Computed values

Task: estimate the DFT-r2SCAN result for v_In–Te_As in CuAu-I ordered In0.5Ga0.5As (In and Ga in alternate (001) planes (the real alloy is mostly random), charge -2, atom: In with 3 As at 2.62 to 2.63 Å and 1 Te at 2.81 Å, 2.8 Å from the defect).
Answer: ground-state Bader charge of In 0.68 e and defect-induced change in the Bader charge on indium -0.03 e

Task: estimate the rev-vdW-DF2 result for the band of the O-H stretch of weakly hydrogen-bonded OH bonded to Si (2 modes per cell) at the reacting site after the step O-H* + HfCl4 → O-HfCl3* + HCl on Si0.5Ge0.5(100), with OH on each dimer's Si and H on its Ge, on alternate sides of the row (supercell cross-section 1.2 nm²) (remark: one random arrangement of the alloy; the product may have lower forms).
Answer: intensity-weighted average harmonic wavenumber 3627 cm^-1

Q: What does PBEsol on HSE06 geometries give for interstitial H (charge +1; 1.5 Å into the amorphous SiO2 from the Si/SiO2 interface at the channel's lower face; nearest its centre are H at 0.0 Å, O at 1.0 Å and O at 2.0 Å) in a stack of HfO2 on Si(110) with an interfacial SiO2 layer (remark: atoms' shifts narrowly missed their lab check; one small model of the interface)?
A: The defect-induced initial-state ΔE_B(Si 2p) for one atom at a distance of 3.7 Å from the defect center is 0.31 eV and the defect-induced initial-state ΔE_B(O 1s) for one atom at a distance of 3.8 Å from the defect center is 0.23 eV.

Task: estimate the binary-encounter-Bethe (BEB) theory on G0W0 levels//ωB97X-D3(BJ) result for gaseous ZrI4 (name: zirconium tetraiodide) (remark: not checked against measurements).
Answer: Maxwellian-averaged ionization rate coefficient at an electron temperature of 2 eV 1.4e-15 m³/s, Maxwellian-averaged ionization rate coefficient at an electron temperature of 3 eV 1e-14 m³/s, Maxwellian-averaged ionization rate coefficient at an electron temperature of 5 eV 5.7e-14 m³/s and Maxwellian-averaged ionization rate coefficient at an electron temperature of 10 eV 2.4e-13 m³/s

Q: What does RPBE//r2SCAN+rVV10 give for the reaction H(g) + SiH2Cl* → SiH2* + HCl(g) (abstraction by a radical) at a surface C atom on otherwise H-terminated diamond (111) surface (adjacent C-H group, surface supercell of 0.88 nm²) (remark: r2SCAN+rVV10 missed its lab check on barriers)?
A: The activation energy from the adsorbed state is 0.25 eV, the ΔE_TS with reactants at infinite separation as reference is 0.33 eV, the ΔE‡_rev (adsorbed products) is 0.63 eV and the maximum uphill energy along the full pathway through desorption, from any state to any later one is 0.33 eV.

Task: estimate the PBE0-D3(BJ)//ωB97X-D3(BJ) result for gaseous SiCpF2 (name: (cyclopentadienyl)difluorosilicon) (remark: not checked against measurements).
Answer: adiabatic electron affinity E_ea 2.12 eV and vertical detachment energy (VDE) of the anion 2.89 eV

Q: What does r2SCAN ΔSCF give for Li_i–Al_Si in alpha-quartz SiO2 (charge 0, atom: Al with 4 O at 1.70 to 1.77 Å and 1 Li at 2.60 Å, part of the defect) (remark: such values missed their lab check, which had only other elements)?
A: The ΔE_B(Al 2p) relative to Al_Si (q = -1) is 1.35 eV, the initial-state Al 2p binding-energy shift with respect to the Al_Si defect with charge -1 is 1.35 eV and the core-hole screening contribution to the Al 2p binding-energy shift with respect to substitutional Al_Si with charge -1 is 0.00 eV.

Task: estimate the HSE06 on r2SCAN+rVV10 geometries result for In-doped wurtzite Zn0.67Mg0.33O with In on 4.17% of cation sites and charge-compensating vacancies on 2.08% of cation sites (zero external stress, single Zn29Mg16In2O48 SQS cell, concerted ferroelectric switching via layered hexagonal geometry) (remark: not checked against measurements).
Answer: barrier height for polarization switching 44.0 meV per formula unit

Q: What does PBEsol ΔSCF on r2SCAN+rVV10 geometries give for a surface Ti atom (bonded to H and 5 N; 0.1 Å above the adsorbate-free surface's top heavy atom) beside the adsorbed product of the step H2S → SH* + H* (H2S dissociates at a bond to H) on clean TiN(100) surface (coverage = 0.86/nm2) (remark: its lab check passed, but had no case like this; its calibration, in a metal, may not carry over; the product may have lower forms)?
A: The Ti 2p3/2 core-level binding energy relative to E_F (calibrated against one experimental peak) is 454.89 eV.

Q: What does optB88-vdW//rev-vdW-DF2 give for atomic Cl adsorbed on Co/Si-terminated CoSi(100) precovered with 1.3 iPr-amd per nm² (1.56 nm² cell, iPr-amd: N,N'-diisopropylacetamidinate) (remark: the same calculation in rev-vdW-DF2 missed its lab check on clean surfaces; the clean surface's cell may differ in width)?
A: The change in E_ads with respect to the pristine surface (positive = less strongly bound) is -0.12 eV.

Task: estimate the DFT-r2SCAN result for interstitial Ag in amorphous LaAlO3 (defect charge +1, ensemble average over cells) (remark: a learned potential made the glass).
Answer: Bader charge of Ag in the initial state of the migration 0.55 e, total magnetization at the starting point of the migration path 0.0 Bohr magnetons, d_NN(Ag) in the initial state of migration 2.24 Å and deformation energy of the glass, initial site of the hop 0.72 eV

Task: estimate the LAK on r2SCAN geometries result for a Zn atom (neighbours O at 1.88, 2.05, 2.07 and 2.41 Å; H at 1.80 Å; nearest metal In at 2.83 Å; 1.8 Å from the defect) at an O vacancy holding one H (charge -1; as H on metal; the missing O was bonded to 1 Ga and 2 Zn; nearest metals Zn at 1.6 Å, Ga at 1.6 Å, Zn at 2.6 Å, Zn at 2.7 Å and Zn at 3.4 Å) in amorphous In-Ga-Zn oxide (In:Ga:Zn = 2:1:1) (remark: such values missed their lab check; a learned potential made the glass; it may ionize in a larger cell; metals trap two of the electrons, and in HSE06 such forms are almost never as stable as charge +1).
Answer: ⁶⁷Zn quadrupole coupling C_Q (eQV_zz/h) 32.6 MHz and EFG tensor asymmetry 0.44

Task: estimate the r2SCAN+rVV10 result for a shorted capacitor of polar (Pca21) Hf0.5Zr0.5O2 (001) between Zr-ended ZrB2(0001) electrodes (8 cation planes thick, ordered alloy, AlB2-type ZrB2 strained to fit the film, abrupt single-domain model, polarization counted from cubic fluorite, polarized from bottom to top, with one O moved from the film's outermost layer into the electrode at the bottom interface, one per 79 Å², neutral cell, planes counted from the interface that the polarization points away from) (remark: not checked against measurements; the film became distorted at an interface).
Answer: g(E_F) for cation layer 7 0.067 per eV per cation and g(E_F) for cation layer 8 0.25 per eV per cation

Task: estimate the DFT-r2SCAN result for a Ga atom (bonded to 4 O; 3.89 Å from the defect) at interstitial H (charge +1; as a hydroxyl; nearest metals Ga at 2.5 Å, In at 2.7 Å, Zn at 2.8 Å, Ga at 3.1 Å and In at 3.1 Å) in amorphous oxide with a metal composition of In:Ga:Zn = 3:2:1 (remark: such values missed their lab check; a learned potential made the glass; includes a lasting rearrangement of the glass).
Answer: C_Q(⁷¹Ga) 16.0 MHz and EFG tensor asymmetry 0.02

Q: What does r2SCAN ΔSCF on r2SCAN+rVV10 geometries give for a C atom (bonded to O and 2 C) of intact adsorbed acetylacetone (enol) on hydroxylated wurtzite ZnO(0001), with 5.6 bridging OH per nm² (coverage 0.92 per nm²) (remark: the slab has an unscreened polarization field; the slab's own field lowers the top's lines by roughly 0.2 eV against the substrate's; at best metastable, as a reacted form is lower; a bond of the surface opens; less sure, as electrons probably drifted into a level that the hole pulls down)?
A: The binding energy E_b of the carbon 1s level with respect to the vacuum level of the surface without adsorbates (calibrated to one measured line) is 289.87 eV.

Q: What does transition-state theory on r2SCAN+rVV10 give for the etch step *OH + *OH → *O + H2O(g) (H2O forming from OH and a neighbouring OH; once the site has reacted with 2 HF) on clean RuO2(110) surface (1.18 nm^2 surface supercell) (remark: not checked against measurements; r2SCAN+rVV10's magnetism here may be an artefact; the initial surface may have a lower form; the products lie above the transition state)?
A: The log10 of the first-order rate constant k (s⁻¹) for crossing the barrier at 25 °C is -22.0, the log10 of the first-order rate constant k (s⁻¹) for crossing the barrier at 250 °C is -6.7 and the log10 of the first-order rate constant k (s⁻¹) for crossing the barrier at 600 °C is 1.5.

Q: What does DFT-HSE06 give for the point defect W_i in sapphire (Al2O3) (spin magnetic moments of 1 and 0 μB in charge states -1 and -2, respectively) (remark: one charge is never the lowest (negative U))?
A: The mass-weighted displacement ΔQ between charge states -1 and -2 is 1.28 amu^½ Å and the maximum atomic displacement between charge states -1 and -2 is 0.09 Å.

Q: What does BEEF-vdW on rev-vdW-DF2 geometries give for an ordered monolayer of the phosphonic acid C4H11O3P (R-PO(OH)2 → RPO3* + H2, R = butyl) on clean tantalum (110) surface (4.35 molecules per square nanometre, with 1 in the computational cell) (remark: not checked against measurements)?
A: The reaction energy per molecule relative to the uncoated surface and gas-phase molecules (negative = favorable) is -3.78 eV and the substrate workfunction (WF) before SAM deposition is 5.01 eV.

Task: estimate the DD-r2SCAN result for the point defect O_i in hexagonal La2O3 (spin magnetic moments of 1 and 0 μB in charge states +1 and 0, respectively) (remark: one charge is never the lowest (negative U); the host itself traps this carrier about as well).
Answer: (+1/0) CTL above the VBM 0.93 eV and (+1/0) CTL below the CBM 5.11 eV

Task: estimate the B3LYP-D4/C-PCM result for the second transition state in Ga-Sb bond breaking of GaCl2(H2O)-SbH2 (a GaSb cluster) by H3O⁺-driven acid hydrolysis in water (3 further explicit waters, etchant at 1 mol/L, hydrolysis; at this point: Ga-Sb breaks) (remark: the vibrations don't confirm a saddle).
Answer: d(Ga–Sb) for the bond to the leaving group 3.487 Å and absolute value of the imaginary frequency 26 cm^-1

Task: estimate the PBEsol + Landauer transport result for F at the Σ17 (410)[001] symmetric tilt CSL boundary in fcc Cu (substituted for Cu, areal solute concentration 3.79 atoms/nm²) (remark: the same calculation in r2SCAN missed its lab check on pure metals' clean boundaries; the solute changed the boundary's structure; may not be converged).
Answer: solute contribution to the specific grain boundary resistance 0.35 fΩ m², Sharvin-corrected specific resistance 0.478 fΩ m², mean electron reflectance 35.3 % and area-normalized Landauer conductance 0.7376 ×10¹⁵ S/m²

Task: estimate the harmonic transition-state theory on r2SCAN+rVV10//rev-vdW-DF2 result for conversion of surface-bound cyclo[CCCH2CHCCHCHCH] to cyclo[CCCHCHCCHCHCH] by O adatoms, with OH* as co-product, on Rh(100) (remark: the same calculation in rev-vdW-DF2 missed its lab check on barriers).
Answer: base-10 logarithm of the per-site forward rate constant in s⁻¹ at 200 °C and unit coverages 0.7, base-10 logarithm of the per-site forward rate constant in s⁻¹ at 300 °C and unit coverages 2.8, base-10 logarithm of the per-site forward rate constant in s⁻¹ at 400 °C and unit coverages 4.2 and common logarithm of the rate constant of the back reaction in s⁻¹ per site, at 300 °C and unit coverages 3.1

Q: What does optB86b-vdW on r2SCAN geometries give for vacancy-mediated Ti diffusion in Ru2Al3 (I4/mmm) (substitutional on the Al site, paired with V_Al) (remark: not checked against measurements; a lower, disordered structure isn't counted; an upper bound; activation energies built on it missed their lab check)?
A: The migration energy in the (001) plane is 0.89 eV, the upper limit on the migration energy for diffusion in all three dimensions is 3.41 eV and the peak energy of the highest impurity–vacancy exchange step, measured from the most strongly bound impurity–vacancy pair is 0.89 eV.

Q: What does PBEsol on HSE06 geometries give for W_Hf–C_O in monoclinic HfO2 (P21/c) (charge -2, spin 1, on the O site with 4 Hf at a mean 2.20 Å, about C1 symmetry, nucleus: Hf with 6 O at 2.08 to 2.30 Å and 1 C at 2.10 Å, 3.88 Å from the atom with the most spin) (remark: hardly checked against measurements for such a metal; the isotropic part lacks core polarization)?
A: The A_iso(¹⁷⁷Hf) is 15.0 MHz and the dipolar ¹⁷⁷Hf hyperfine coupling constant T (A∥ = a_iso + 2T) is 1.61 MHz.